First-principles data

crystal & case & functional & remark & isotropic hyperfine interaction with the ²⁹Si nucleus [MHz] & axial spin-dipolar term b of the ²⁹Si A-tensor (A∥ = a_iso + 2b) [MHz] \\
\hline
diamond cubic silicon & nitrogen–carbon defect pair (N_Si–C_Si), charge 0, spin 1/2, about C3v symmetry, nucleus: Si with 1 C at 1.90 Å and 3 Si at 2.38 to 2.41 Å, 1.9 Å from the atom with the most spin, mean of 3 alike & PBEsol on HSE06 geometries & sensitive to the k-mesh; rough, as it's sensitive to the k-mesh; the isotropic part lacks core polarization & 7.98 & -0.52 \\